Simulation summary

Calculations on NH2NH adsorbed on Mo(321) precovered with 3.0 (CH3)3CN per nm² (1.67 nm² cell) with rev-vdW-DF2 (remark: the layer rearranges into a lower form than its reference; the search may have missed a lower arrangement of the layer) yield a shortest bond from adsorbate N to surface Mo of 2.12 Å, a longest N-H bond length within the adsorbate of 1.04 Å and a N-N bond length within the adsorbate of 1.45 Å.